| compound | system | functional | remark | reaction energy (electronic) [eV] | ΔG_rxn (200 °C, each gas at 1 bar) [eV] | ΔG_rxn (300 °C, each gas at 1 bar) [eV] | ΔG_rxn (400 °C, each gas at 1 bar) [eV] |
|---|---|---|---|---|---|---|---|
| the reaction Ru(CH2CHCHCH2)(PhEt)(g) + 13/2 HCHO(g) → Ru(s) + 6 C2H2(g) + 13/2 CO(g) + 17/2 H2(g) | PhEt: ethylbenzene | RPBE//rev-vdW-DF2 | this method missed its lab check, putting depositions too far uphill | 14.87 | 3.63 | 1.72 | -0.22 |
| the reaction Mo((CH3)3CN)2Cl2(g) + 2/3 NH3(g) → Mo(s) + 2 CH3C(CH2)CH3(g) + H2(g) + 4/3 N2(g) + 2 HCl(g) | - | RPBE//rev-vdW-DF2 | this method missed its lab check, putting depositions too far uphill | 2.66 | -1.17 | -1.84 | -2.51 |